Relaxed structures from a DFT study of SiH3(NMe2) adsorbed on Ge(100)-(2×1), with one SH and one H on each dimer, and every SH on the same side of the row

They can include metastable forms and reference structures, such as a clean host or a free molecule. Learned potentials proposed many of the starting structures, and made any amorphous part.

A slab (C2Ge56H33NS4Si), relaxed in r2SCAN+rVV10 with the first 32 atoms held:
97
Lattice="11.3135 0 0 0 11.3135 0 0 0 33" pbc="T T F"
H 3.677 0.849 5.008
H 9.332 0.846 5.002
H 4.809 1.98 5.006
H 10.468 1.982 5.001
H 0.847 3.673 5.001
H 6.505 3.678 5.008
H 1.982 4.81 5.002
H 7.637 4.81 5.006
H 3.675 6.502 5
H 9.333 6.506 5.008
H 4.812 7.638 5.001
H 10.465 7.64 5.005
H 0.85 9.334 5.009
H 6.503 9.33 5.001
H 1.98 10.467 5.006
H 7.641 10.466 5
Ge 2.828 0 5.938
Ge 8.485 0 5.938
Ge 0 2.828 5.938
Ge 5.657 2.828 5.938
Ge 2.828 5.657 5.938
Ge 8.485 5.657 5.938
Ge 0 8.485 5.938
Ge 5.657 8.485 5.938
Ge 1.414 1.414 7.353
Ge 7.071 1.414 7.353
Ge 4.243 4.243 7.353
Ge 9.899 4.243 7.353
Ge 1.414 7.071 7.353
Ge 7.071 7.071 7.353
Ge 4.243 9.899 7.353
Ge 9.899 9.899 7.353
Ge 11.292 0.019 8.762
Ge 8.508 2.804 8.756
Ge 2.807 2.852 8.761
Ge 0.023 5.636 8.757
Ge 5.632 5.679 8.761
Ge 2.846 8.466 8.758
Ge 8.464 8.507 8.761
Ge 5.679 11.293 8.756
Ge 4.245 1.414 10.084
Ge 7.07 4.238 10.08
Ge 9.905 7.073 10.086
Ge 1.415 9.897 10.094
Ge 9.898 1.413 10.254
Ge 1.413 4.247 10.254
Ge 4.235 7.073 10.252
Ge 7.068 9.9 10.252
Ge 8.492 5.646 11.436
Ge 5.666 2.819 11.451
Ge 0.009 8.475 11.465
Ge 2.841 11.307 11.451
Ge 8.478 0.002 11.713
Ge 11.311 2.833 11.708
Ge 2.817 5.669 11.719
Ge 5.644 8.493 11.706
Ge 1.496 1.338 12.983
Ge 6.987 1.482 13.021
Ge 4.314 4.164 12.986
Ge 9.823 4.325 13.003
Ge 7.15 6.996 12.968
Ge 1.331 7.15 13.046
Ge 9.972 9.819 12.996
Ge 4.162 9.979 13.023
Ge 6.216 5.107 14.221
Ge 5.128 0.524 14.288
Ge 3.355 2.303 14.256
Ge 7.979 3.336 14.266
Ge 10.777 6.169 14.293
Ge 8.994 7.958 14.258
Ge 2.297 9.026 14.293
Ge 0.514 10.809 14.258
H 5.488 0.167 15.737
H 8.321 3.009 15.726
H 11.131 5.723 15.716
H 2.698 8.666 15.732
H 4.939 6.58 16.145
S 11.229 0.371 16.229
S 8.263 8.753 16.23
S 2.685 2.928 16.301
S 5.804 5.581 16.401
H 0.045 8.373 16.35
H 3.738 3.754 16.483
H 7.608 7.619 16.566
H 10.529 10.607 16.632
H 2.673 6.234 16.881
H 1.317 5.443 17.696
C 2.136 6.151 17.84
Si 0.089 7.958 17.794
H 10.456 6.828 17.942
H 3.389 8.557 17.896
N 1.635 7.426 18.311
H 2.83 5.719 18.571
H 11.017 9.133 18.611
C 2.681 8.345 18.712
H 2.253 9.294 19.037
H 3.256 7.924 19.545

A slab (C2Ge56H33NS4Si), relaxed in r2SCAN+rVV10 with the first 32 atoms held:
97
Lattice="11.3135 0 0 0 11.3135 0 0 0 33" pbc="T T F"
H 3.677 0.849 5.008
H 9.332 0.846 5.002
H 4.809 1.98 5.006
H 10.468 1.982 5.001
H 0.847 3.673 5.001
H 6.505 3.678 5.008
H 1.982 4.81 5.002
H 7.637 4.81 5.006
H 3.675 6.502 5
H 9.333 6.506 5.008
H 4.812 7.638 5.001
H 10.465 7.64 5.005
H 0.85 9.334 5.009
H 6.503 9.33 5.001
H 1.98 10.467 5.006
H 7.641 10.466 5
Ge 2.828 0 5.938
Ge 8.485 0 5.938
Ge 0 2.828 5.938
Ge 5.657 2.828 5.938
Ge 2.828 5.657 5.938
Ge 8.485 5.657 5.938
Ge 0 8.485 5.938
Ge 5.657 8.485 5.938
Ge 1.414 1.414 7.353
Ge 7.071 1.414 7.353
Ge 4.243 4.243 7.353
Ge 9.899 4.243 7.353
Ge 1.414 7.071 7.353
Ge 7.071 7.071 7.353
Ge 4.243 9.899 7.353
Ge 9.899 9.899 7.353
Ge 11.291 0.023 8.761
Ge 8.507 2.808 8.757
Ge 2.805 2.85 8.76
Ge 0.02 5.635 8.758
Ge 5.636 5.679 8.761
Ge 2.85 8.466 8.757
Ge 8.462 8.506 8.761
Ge 5.677 11.291 8.758
Ge 4.24 1.411 10.085
Ge 7.074 4.243 10.087
Ge 9.899 7.069 10.088
Ge 1.418 9.902 10.086
Ge 9.896 1.416 10.254
Ge 1.411 4.243 10.252
Ge 4.243 7.076 10.252
Ge 7.066 9.898 10.253
Ge 5.662 2.821 11.445
Ge 0.007 8.483 11.445
Ge 8.49 5.652 11.459
Ge 2.836 11.306 11.458
Ge 8.475 0.004 11.707
Ge 11.309 2.832 11.714
Ge 2.824 5.666 11.703
Ge 5.651 8.489 11.72
Ge 1.49 1.336 12.995
Ge 6.981 1.485 13.012
Ge 4.318 4.168 12.979
Ge 9.825 4.32 13.022
Ge 7.156 7.001 13.008
Ge 1.341 7.158 13.008
Ge 9.97 9.82 12.982
Ge 4.164 9.982 13.031
Ge 6.204 5.105 14.242
Ge 5.12 0.538 14.291
Ge 3.343 2.321 14.256
Ge 7.968 3.33 14.27
Ge 10.807 6.179 14.271
Ge 9.037 7.952 14.268
Ge 2.29 9.021 14.28
Ge 0.506 10.797 14.259
H 5.495 0.179 15.737
H 8.306 2.961 15.72
H 11.187 5.835 15.716
H 2.649 8.643 15.729
H 4.927 6.588 16.139
S 11.216 0.194 16.294
S 2.621 2.97 16.276
S 8.523 8.647 16.331
S 5.729 5.542 16.409
H 3.676 3.79 16.483
H 10.378 10.463 16.498
H 8.836 7.461 16.963
H 10.352 4.209 17.276
H 0.163 6.507 18.006
H 8.038 4.177 18.079
Si 9.426 4.606 18.361
H 10.685 8.032 18.429
N 9.432 6.345 18.477
C 10.741 6.966 18.67
H 7.45 6.481 19.161
H 8.351 8.002 19.185
C 8.425 6.925 19.364
H 9.877 3.963 19.63
H 11.098 6.868 19.705
H 8.67 6.777 20.425

A slab (C2Ge56H33NS4Si), relaxed in r2SCAN+rVV10 with the first 32 atoms held:
97
Lattice="11.3135 0 0 0 11.3135 0 0 0 33" pbc="T T F"
H 3.677 0.849 5.008
H 9.332 0.846 5.002
H 4.809 1.98 5.006
H 10.468 1.982 5.001
H 0.847 3.673 5.001
H 6.505 3.678 5.008
H 1.982 4.81 5.002
H 7.637 4.81 5.006
H 3.675 6.502 5
H 9.333 6.506 5.008
H 4.812 7.638 5.001
H 10.465 7.64 5.005
H 0.85 9.334 5.009
H 6.503 9.33 5.001
H 1.98 10.467 5.006
H 7.641 10.466 5
Ge 2.828 0 5.938
Ge 8.485 0 5.938
Ge 0 2.828 5.938
Ge 5.657 2.828 5.938
Ge 2.828 5.657 5.938
Ge 8.485 5.657 5.938
Ge 0 8.485 5.938
Ge 5.657 8.485 5.938
Ge 1.414 1.414 7.353
Ge 7.071 1.414 7.353
Ge 4.243 4.243 7.353
Ge 9.899 4.243 7.353
Ge 1.414 7.071 7.353
Ge 7.071 7.071 7.353
Ge 4.243 9.899 7.353
Ge 9.899 9.899 7.353
Ge 11.291 0.021 8.762
Ge 8.507 2.806 8.758
Ge 2.806 2.851 8.759
Ge 0.022 5.634 8.756
Ge 5.634 5.679 8.761
Ge 2.848 8.466 8.758
Ge 8.464 8.507 8.76
Ge 5.678 11.292 8.757
Ge 4.243 1.414 10.084
Ge 7.071 4.24 10.087
Ge 9.903 7.071 10.084
Ge 1.415 9.899 10.092
Ge 9.896 1.414 10.255
Ge 1.411 4.242 10.253
Ge 4.239 7.074 10.251
Ge 7.072 9.903 10.251
Ge 8.492 5.652 11.446
Ge 2.832 0.004 11.452
Ge 5.665 2.817 11.452
Ge 0.005 8.476 11.455
Ge 8.482 0.001 11.717
Ge 11.309 2.83 11.713
Ge 2.821 5.663 11.709
Ge 5.65 8.494 11.705
Ge 1.487 1.335 13.002
Ge 6.986 1.484 13.025
Ge 4.309 4.158 12.985
Ge 9.824 4.327 13.011
Ge 7.154 7.006 12.984
Ge 1.332 7.142 13.023
Ge 9.985 9.823 12.997
Ge 4.171 9.991 13.009
Ge 6.202 5.114 14.223
Ge 5.122 0.531 14.293
Ge 3.343 2.309 14.272
Ge 7.971 3.345 14.271
Ge 10.782 6.18 14.285
Ge 9.012 7.967 14.262
Ge 2.315 9.01 14.259
Ge 0.539 10.778 14.271
H 5.487 0.156 15.738
H 8.315 3.01 15.731
H 11.141 5.787 15.724
H 2.699 8.657 15.705
H 4.824 6.54 16.108
S 11.311 0.123 16.326
S 2.681 2.948 16.316
S 8.401 8.675 16.302
S 5.739 5.593 16.393
H 3.719 3.8 16.469
H 7.638 7.585 16.541
H 0.326 10.248 16.935
H 1.866 7.004 17.293
H 3 9.302 17.982
H 10.866 6.988 18.1
Si 0.942 7.412 18.38
H 2.211 10.835 18.37
N 0.962 9.147 18.482
C 2.272 9.776 18.642
H 10.3 9.301 19.181
H 11.204 10.82 19.166
C 11.278 9.746 19.367
H 1.402 6.765 19.645
H 2.642 9.706 19.674
H 0.219 9.621 20.428

A slab (C2Ge56H33NS4Si), relaxed in r2SCAN+rVV10 with the first 32 atoms held:
97
Lattice="11.3135 0 0 0 11.3135 0 0 0 33" pbc="T T F"
H 3.677 0.849 5.008
H 9.332 0.846 5.002
H 4.809 1.98 5.006
H 10.468 1.982 5.001
H 0.847 3.673 5.001
H 6.505 3.678 5.008
H 1.982 4.81 5.002
H 7.637 4.81 5.006
H 3.675 6.502 5
H 9.333 6.506 5.008
H 4.812 7.638 5.001
H 10.465 7.64 5.005
H 0.85 9.334 5.009
H 6.503 9.33 5.001
H 1.98 10.467 5.006
H 7.641 10.466 5
Ge 2.828 0 5.938
Ge 8.485 0 5.938
Ge 0 2.828 5.938
Ge 5.657 2.828 5.938
Ge 2.828 5.657 5.938
Ge 8.485 5.657 5.938
Ge 0 8.485 5.938
Ge 5.657 8.485 5.938
Ge 1.414 1.414 7.353
Ge 7.071 1.414 7.353
Ge 4.243 4.243 7.353
Ge 9.899 4.243 7.353
Ge 1.414 7.071 7.353
Ge 7.071 7.071 7.353
Ge 4.243 9.899 7.353
Ge 9.899 9.899 7.353
Ge 11.29 0.02 8.758
Ge 2.81 2.845 8.755
Ge 8.507 2.807 8.761
Ge 0.025 5.631 8.76
Ge 5.636 5.681 8.756
Ge 2.845 8.468 8.761
Ge 8.463 8.507 8.757
Ge 5.677 11.293 8.763
Ge 4.238 1.414 10.093
Ge 7.064 4.242 10.087
Ge 9.901 7.071 10.083
Ge 1.413 9.908 10.096
Ge 1.418 4.232 10.248
Ge 4.248 7.077 10.246
Ge 9.895 1.404 10.253
Ge 7.076 9.896 10.253
Ge 8.494 5.649 11.448
Ge 5.663 2.82 11.456
Ge 0 8.48 11.455
Ge 2.836 11.309 11.469
Ge 8.462 0.015 11.721
Ge 0.007 2.809 11.704
Ge 2.84 5.652 11.69
Ge 5.635 8.512 11.711
Ge 1.512 1.352 13.024
Ge 6.912 1.431 13.029
Ge 4.294 4.143 13.001
Ge 9.826 4.293 12.993
Ge 7.127 6.993 12.987
Ge 1.363 7.143 12.987
Ge 9.983 9.845 13.012
Ge 4.238 10.066 13.038
Ge 7.974 3.286 14.232
Ge 6.22 5.071 14.209
Ge 10.839 6.131 14.236
Ge 9.064 7.897 14.194
Ge 2.369 8.998 14.221
Ge 3.44 2.223 14.269
Ge 0.58 10.758 14.252
Ge 5.226 0.454 14.554
H 8.313 2.996 15.708
H 11.153 5.816 15.708
H 2.666 8.611 15.689
H 4.931 6.494 16.197
H 5.945 9.05 16.228
S 2.748 2.877 16.337
S 0.067 0.032 16.376
S 5.846 5.531 16.419
H 3.782 3.729 16.5
S 8.719 8.231 16.476
H 7.994 7.096 16.625
H 11.045 10.093 16.74
H 7.707 10.873 16.725
H 5.172 0.138 16.812
Si 6.802 9.798 17.169
H 3.847 9.612 17.45
N 5.398 11 17.734
H 6.688 1.276 18.201
C 4.174 10.325 18.207
H 3.382 11.057 18.366
H 7.015 9.213 18.514
C 5.848 0.748 18.653
H 5.035 1.453 18.83
H 4.388 9.797 19.137
H 6.164 0.302 19.596
